DFT results

[CCSD(T)//ωB97X-D3(BJ)] dissociative (e,2e) ionization of gas-phase Ni(PF3) to Ni⁺ and neutral PF3 (remark: not checked against measurements; a large triples correction): thermodynamic energy threshold E_thr at 0 K = 9.38 eV
[r2SCAN-D4//ωB97X-D3(BJ)] gas-phase dissociative attachment (e + SbH2(SH) → SH⁻ + SbH2) (remark: not checked against measurements): thermodynamic energy threshold E_thr at 0 K = 0.24 eV
[r2SCAN-D4//ωB97X-D3(BJ)] the gas-phase dissociative electron attachment e⁻ + RhOI2 → RhOI + I⁻ (remark: not checked against measurements): thermodynamic energy threshold E_thr at 0 K = -0.71 eV
[PBE0-D3(BJ)//ωB97X-D3(BJ)] the gas-phase dissociative electron attachment e⁻ + ReCl4 → ReCl3 + Cl⁻ (remark: not checked against measurements): thermodynamic energy threshold E_thr at 0 K = -0.24 eV
[r2SCAN-D4//ωB97X-D3(BJ)] gas-phase dissociative ionization e⁻ + Al(OEt)3 → Al(OEt)2 + OEt⁺ (rearranged) + 2 e⁻ (remark: not checked against measurements): thermodynamic energy threshold E_thr at 0 K = 11.02 eV
[B2GP-PLYP-D3(BJ)//ωB97X-D3(BJ)] gas-phase dissociative electron attachment e⁻ + VCl3(SMe) → VCl2(SMe)⁻ + Cl (remark: not checked against measurements): thermodynamic energy threshold E_thr at 0 K = 1.29 eV
[ωB97M-V//ωB97X-D3(BJ)] SiFBr⁺ formation from gas-phase SiOFBr (e⁻ + SiOFBr → SiFBr⁺ + O + 2e⁻) (remark: not checked against measurements): thermodynamic energy threshold E_thr at 0 K = 15.16 eV
[r2SCAN-D4//ωB97X-D3(BJ)] free-electron attachment to vapor-phase C2F5Cl releasing one fluorine atom and leaving CF2ClCF2⁻ as a loosely bound adduct of its fragments, parent molecule: chloropentafluoroethane (remark: not checked against measurements): thermodynamic energy threshold E_thr at 0 K = 2.93 eV